First-principles data

Calculations on a (11-20) slab of CaSrNF (space group R3m, rhombohedral) (d_slab = 7.2 Å) with hybrid DFT (HSE06) yield a specific surface energy of 1.00 J m-2. With DFT (r2SCAN), we obtain for the point defect Vac_Ag^{0} in VAg3Se4 (space group P-43m, cubic) (32-site supercell) an average outward displacement of the defect's nearest neighbors of -0.224 Å and a maximum change in position of a host atom of 0.224 Å. With BEEF-vdW, we obtain for the point defect V_Ag^{0} (next to 7 Ag and 6 Cu) in AlCu6Ag5 (space group Cm, monoclinic) (36-site supercell) an electronic DOS in a window of about ±0.4 eV centered on the Fermi energy of 0.283 states/eV per atom. With hybrid DFT (HSE06), we obtain for a (0 1 0) slab of Zn2MgS3 (space group Imm2, orthorhombic) (d_slab = 17.4 Å) a specific surface energy of 0.46 J m-2. With hybrid DFT (HSE06), we obtain for S substituting for B in ThRh2B2C (space group I4/mmm) (1 in 10) an energy of substitution of 1.58 eV. With AM05, we obtain for Cu2AuSbS4 (space group I-42m, tetragonal) a calculated largest spacing between adjacent energy levels near the Fermi level of 0.817 eV and a calculated gap between the highest occupied and lowest unoccupied levels of 0.000 eV. Calculations on the point defect La_i^{0} in SnPt3La (space group P4mm, tetragonal) (30-atom supercell, elemental reference states) with r2SCAN+SOC (remark: doubtful: it includes the strain energy of another functional's geometry) yield an energy of formation of -0.95 eV. With DFT (r2SCAN), we obtain for a neutral Y vacancy (site 2 of 3) in Y6ScGaN8 (space group R-3m) (48-atom cell, from the pure elements) an energy of formation of 9.50 eV.